Within ωB97M(2)//PBE0-D3(BJ), the gas-phase reaction In(NiPr2)3 → InH(NiPr2)2 + iPrN=CMe2 (remark: not checked against measurements) is found to have an enthalpy of activation at 298 K (one step) of 130.3 kJ/mol. the gas-phase reaction Ru(C2H5)Cp(CO) + Si(OH)(CH3)(OSiH3)2 → RuH(OSi(CH3)(OSiH3)2)(C2H5)Cp(CO) (second reactant: a molecular model of a silanol beside a methyl; surface modeled: a low-k organosilicate) was studied in r2SCAN-D4//ωB97X-D3(BJ) (remark: not checked against measurements), where its enthalpy barrier at 298 K with respect to the free reactants on the singlet potential energy surface equals 51.0 kJ/mol. the gas-phase reaction SiMe2(NMe2)2 + HF → SiMe2F(NMe2) + HNMe2 was studied in ωB97M-V//PBE0-D3(BJ) (remark: not checked against measurements; the barrier from the reactants' complex may be much higher), where its one-step barrier height in enthalpy at 298 K with respect to the free reactants equals 7.6 kJ/mol, its ΔG^‡ at 298 K, 1 bar for one step, referenced to isolated reactants equals 54 kJ/mol, its ΔG^‡ at 500 K, 1 bar for one step, referenced to isolated reactants equals 86 kJ/mol and its ΔG^‡ at 700 K, 1 bar for one step, referenced to isolated reactants equals 118 kJ/mol. Within CCSD(T)//ωB97X-D3(BJ), the reaction TaCl$_5$(g) + SiHCl$_3$(g) → Ta(SiCl$_3$)Cl$_4$(g) + HCl(g) (remark: not checked against measurements; its basis overbinds saddles with such heavy atoms, so the barrier is probably too low) is found to have an enthalpy barrier at 298 K with respect to the free reactants on the singlet potential energy surface of 150.6 kJ/mol. Within ωB97M-V//PBE0-D3(BJ), the gas-phase reaction SiF3(NEtMe) → SiHF3 + MeN=CHMe (remark: not checked against measurements) is found to have an enthalpy of activation at 298 K (one step) of 291.8 kJ/mol, a single-step barrier height in Gibbs free energy at 298 K and 1 bar of 293 kJ/mol, a single-step barrier height in Gibbs free energy at 500 K and 1 bar of 294 kJ/mol and a single-step barrier height in Gibbs free energy at 700 K and 1 bar of 295 kJ/mol. Within r2SCAN-D4//ωB97X-D3(BJ), the gas-phase reaction Al(CH3)3 + Si(OH)(NH2)3 → Al(OSi(NH2)3)(CH3)2 + CH4 (second reactant: a molecular model of a silanol on nitride; surface modeled: silicon nitride) (remark: not checked against measurements) is found to have an enthalpy barrier at 298 K with respect to the free reactants on the singlet potential energy surface of -49.6 kJ/mol. Within r2SCAN-D4//ωB97X-D3(BJ), the gas-phase formation of Ni(CH$_2$CHCH$_2$)(HCOO) and CH$_3$CHCH$_2$ from Ni(CH$_2$CHCH$_2$)$_2$ and HCOOH by protonolysis (remark: the same calculation in ωB97M-V missed its lab check on activation energies) is found to have an enthalpy barrier at 298 K with respect to the free reactants on the singlet potential energy surface of -2.1 kJ/mol. Within RPBE//PBE0-D3(BJ), the gas-phase reaction SiI2(CH3)2 → SiI2CH2 + CH4 (remark: the same calculation in ωB97M-V missed its lab check on main-group barriers) is found to have an activation enthalpy at 298 K (one step) of 347.9 kJ/mol.